Computed values

With rev-vdW-DF2//r2SCAN+rVV10, we obtain for the reaction [C2H3O2]* + HfCl4 → Cl* + [C2H3O2]HfCl3* at a full inhibitor layer of acetic acid (bound by AcOH → C2H3O2* + ½ H2; 7.2 per nm²) on bare Pt(111) (1.67 nm² cell) (remark: not checked against measurements; includes a rearrangement of the surface) a reaction energy to the adsorbed products, relative to the separated reactants of -1.44 eV.
With transition-state theory on r2SCAN+rVV10, we obtain for the reaction Si-H + NH3 → Si-NH2 + H2 of one molecule with one Si-H bond in hydrogenated amorphous silicon-carbon alloy (a-SiC:H) with 42 at.% H (model composition Si40C44H60) (for one reaction site picked to give a low-energy transition state, where H bonded to 1 Si is displaced from Si bonded to 1 H and 3 C, breaking a 1.49 Å bond) (remark: not checked against measurements; the glass is a bond-switching model; may be several orders of magnitude too high; the highest of 2 saddles; rough, as the saddle's unstable mode wasn't resolved; no tunnelling or back reaction) a log10 of the rate constant in s⁻¹ from the pre-reaction complex at 25 °C of -13.0 and a decadic logarithm of the rate in s⁻¹, normalised per bond, with the dissolved molecules in equilibrium with 1 bar of gas at 25 °C of -13.9.